First-principles data

hexagonal CTa (P63/mmc) was studied in r²SCAN, where its rigidity modulus equals 193 GPa and its Young's modulus equals 486 GPa. In the lab, CTa (Fm-3m) shows a shear modulus of 221 GPa and a Young's modulus of 560 GPa.